LDA gives wurtzite SiGe (space group P63mc) (+2% uniaxial strain along [1-100]) an E(ε) − E(0) of 4.147 meV per atom and a uniaxial stress (+ tensile, − compressive) of 3.215 GPa.
r2SCAN predicts that O2 Sn1 Zn1 (space group P4mm) has a conduction-band effective mass of 0.53 m_e.